At the PBEsol level, orthorhombic Al4CuPdCa2 [Amm2, orthorhombic] shows a lowest optical phonon at the zone centre (negative if imaginary) of 111.7 cm⁻¹. According to PBEsol, a neutral Zn vacancy (site 1 of 2) in SnZnO2 [P-1] (32-atom cell, from the pure elements) has a defect formation energy of 2.03 eV. According to optPBE-vdW, a neutral missing tungsten atom (14-fold site) in tetragonal AlW4Nb5 [P4/mmm, tetragonal] (40-atom cell, from the pure elements) (remark: doubtful: it includes the strain energy of another functional's geometry) has a defect formation energy of 2.60 eV. At the HISS level, cubic Cu4AuHf [F-43m, cubic] shows a density of states within about 0.4 eV of the Fermi level of 0.324 states/eV per atom.